Calculated properties

Formula & Space group & Case & Theory & Remark & Result \\
\hline
trigonal intermetallic Ru4IrCo & No. 156 & - & DFT-LDA & - & density of states within about 0.2 eV of the Fermi energy 0.884 states/eV per atom; spin polarization near the Fermi level -3.43 %; largest atomic spin magnetic moment 1.284 Bohr magnetons \\
rhombohedral tungsten titanium molybdenum carbide WTi2Mo2C5 & No. 160 & -2.4% biaxial strain in the (0001) plane & MS0 & - & density of states within about 0.2 eV of the Fermi energy 0.410 states/eV per atom \\
tetragonal intermetallic La2W & No. 139 & - & DFT-LDA & - & density of states within about 0.2 eV of the Fermi energy 1.284 states/eV per atom; Fermi-surface average of vF 3.304 10⁵ m/s \\
CoCu2Al2 & I4/mmm & - & AM05 & - & density of states within about 0.2 eV of the Fermi energy 0.956 states/eV per atom; spin polarization near the Fermi level -60.01 %; largest atomic spin magnetic moment 1.467 Bohr magnetons \\
Ti2V2C3 & R3m & +1% biaxial strain in the (0001) plane & DFT (PBEsol) & - & density of states within about 0.2 eV of the Fermi energy 0.507 states/eV per atom; energy difference ΔE with respect to the unstrained lattice 2.703 meV atom⁻¹; avg. in-plane stress (+ = tension) 4.375 GPa \\
orthorhombic intermetallic AlZrSc5Sn & No. 38 & on the lattice of MgZrSc5Sn & r2SCAN meta-GGA & - & density of states within about 0.2 eV of the Fermi energy 1.507 states/eV per atom \\
cubic intermetallic TiGa7 & No. 225 & -1% biaxial strain in the (001) plane & HSEsol & - & density of states within about 0.2 eV of the Fermi energy 0.460 states/eV per atom; energy difference ΔE with respect to the unstrained lattice 0.859 meV atom⁻¹; avg. in-plane stress (+ = tension) -0.838 GPa \\
tetragonal intermetallic Hf3Rh4Ni & No. 123 & on the lattice of Ti3Rh4Ni & MS1 & doubtful: the average over energy may be far from the value at the Fermi level itself, and can even change the other way & density of states within about 0.2 eV of the Fermi energy 0.409 states/eV per atom \\
rhombohedral intermetallic Mg2LuAu2Ga2 & No. 166 & - & DFT (PBEsol) & - & density of states within about 0.2 eV of the Fermi energy 0.357 states/eV per atom \\
tetragonal intermetallic Ti2Co3Al & No. 123 & -1.5% biaxial strain in the (001) plane & r2SCAN meta-GGA & - & density of states within about 0.2 eV of the Fermi energy 0.379 states/eV per atom; spin polarization near the Fermi level 71.51 %; largest atomic spin magnetic moment 1.258 Bohr magnetons \\
NbTiMoSe6 & P3m1 & - & rVV10 & - & density of states within about 0.2 eV of the Fermi energy 0.505 states/eV per atom; spin polarization near the Fermi level -6.43 % \\
tetragonal intermetallic SrNiGa3 & No. 107 & - & WC & - & density of states within about 0.2 eV of the Fermi energy 0.510 states/eV per atom \\